According to r2SCAN+rVV10, NaHgPS4 (space group I-4, No. 82) has an average volume per atom of 26.1 Å³ per atom. At the r2SCAN+rVV10 level, C24H24N2O2 (space group P-1) shows an average volume per atom of 8.8 Å³ per atom.